Simulation summary

Crystal; System; Theory; N↑ − N↓ summed over all Cl atoms [electrons]; N↑ − N↓ summed over all Nb atoms [electrons]; N↑ − N↓ summed over all O atoms [electrons]; N↑ − N↓ summed over all Zr atoms [electrons]
monoclinic ZrO2; Nb_{Zr}-Cl_{O} associate, q = +1, S = 1/2, 3-fold coordinated O site with a mean Zr–O distance of 2.09 Å, approximate C1 symmetry; HSE06; 0.02; 0.74; 0.19; 0.04